First-principles data

In3TiZr5 (space group P6_3/mcm) by r²SCAN -> electrons per atom (filled shells, Zr 4d) 3.1, band centre from the Fermi level (filled shells, Zr 4d) -1.39 eV, electrons per atom (filled shells, Ti 3d) 2.7, band centre from the Fermi level (filled shells, Ti 3d) -1.26 eV, electrons per atom (filled shells, In 5s) 1.1, band centre from the Fermi level (filled shells, In 5s) -6.03 eV
NiNbHfP (space group P2_1/m) by r²SCAN (remark: metallic, and in good metals electrons carry most of the heat) -> bulk over shear modulus 1.84, longitudinal sound speed 5.89 km/s, transverse sound speed 3.31 km/s, mean sound speed 3.68 km/s, Debye temperature 442 K, minimum lattice thermal conductivity 1.1 W/(m K)